Simulation summary

With ωB97X-D3(BJ), we obtain for gaseous TiCl3(hfac) (name: trichloro(hexafluoroacetylacetonato)titanium) a shortest Ti-Cl distance (center to ligand) of 2.173 Å, a longest Ti-Cl distance (center to ligand) of 2.186 Å, a shortest Ti-O distance (center to ligand) of 1.931 Å, a longest Ti-O distance (center to ligand) of 2.105 Å, a smallest Cl-Ti-Cl angle of 99 degrees and a largest Cl-Ti-Cl angle of 115 degrees.